Ga₃AlSb₂PN (space group Pm)
functional: DFT (PBEsol)
longitudinal speed of sound in a polycrystal: 4.785 km/s
transverse speed of sound in a polycrystal: 2.637 km/s
elastic Debye temperature: 319.2 K

Ti₆C (space group P3̄1m)
functional: HSE06 hybrid DFT
volume: 15.6 Å³/atom